| formula | symmetry | case | functional | remark | result |
|---|---|---|---|---|---|
| ruthenium aluminide (RuAl) | Pm3̄m, cubic | random substitution of ruthenium by palladium, 2.8 per 100 lattice sites, or 6% of the Ru sites, atoms at rest, averaged over directions | r²SCAN + Kubo-Greenwood on PBEsol geometries | - | residual (zero-temperature) resistivity 5.8 uOhm cm; ρ_res/c (c = defect concentration) 2.0 μΩ cm per % of sites |
| AlIr | Pm3̄m, cubic | random substitution of iridium by tungsten, 6.1 per 100 lattice sites, or 12% of the Ir sites, atoms at rest, averaged over directions | r²SCAN + Kubo-Greenwood on PBEsol geometries | spin-orbit coupling, which is left out, would probably raise it | residual (zero-temperature) resistivity 79.7 uOhm cm; ρ_res/c (c = defect concentration) 13 μΩ cm per % of sites |
| amorphous phase of Ru₃₅Nb₆₅ | - | melt-quenched, atoms at rest | r²SCAN + Kubo-Greenwood on PBEsol geometries | this method missed its lab check on glasses; not fully relaxed; a learned potential made the glass | ρ(T → 0) 111 uOhm cm |
| yttrium monosilicide (YSi) | Cmcm, orthorhombic | random substitution of yttrium by silicon, 6.2 per 100 lattice sites, or 12% of the Y sites, atoms at rest, averaged over directions | PBEsol + Kubo-Greenwood | many defects may have changed form on relaxing | residual (zero-temperature) resistivity 141 uOhm cm; ρ_res/c (c = defect concentration) 23 μΩ cm per % of sites |